Calculated properties

Calculations on Co3AgN in No. 221 with r2SCAN yield a net magnetization of 1.01 Bohr magnetons per atom.

With r2SCAN, we obtain for Sm2Bi in I4/mmm (remark: 4f moments left out) a net magnetization of 0.23 Bohr magnetons per atom.

Calculations on Ta3O7F in Cmmm with r2SCAN yield a net magnetization of 0.00 Bohr magnetons per atom.

Calculations on Rb5IO6 in No. 8 with r2SCAN yield a net magnetization of 0.00 Bohr magnetons per atom.

With r2SCAN, we obtain for LiTiIrO4 in No. 74 a net magnetization of 0.00 Bohr magnetons per atom.

With r²SCAN+U, we obtain for Li9Fe5O14 in No. 1 (remark: the magnetic order is undecided) a net magnetization of 0.11 Bohr magnetons per atom.

With r²SCAN+rVV10, we obtain for NaSO3F·H2O in No. 9 a net magnetization of 0.00 Bohr magnetons per atom.

With HSE06, we obtain for Na3Sr2TaO6 in No. 12 a net magnetization of 0.00 Bohr magnetons per atom.

Calculations on RbMnF4 in No. 14 with r²SCAN+U (remark: the magnetic order is undecided) yield a net magnetization of 0.67 Bohr magnetons per atom.

Calculations on Na2NiRhO6 in R3 with r²SCAN+U yield a net magnetization of 0.00 Bohr magnetons per atom.

With PBE, we obtain for CrRuAs in No. 189 a net magnetization of 0.00 Bohr magnetons per atom.

Calculations on UFeB4 in Pbam with r2SCAN (remark: the magnetic order is undecided) yield a net magnetization of 0.47 Bohr magnetons per atom.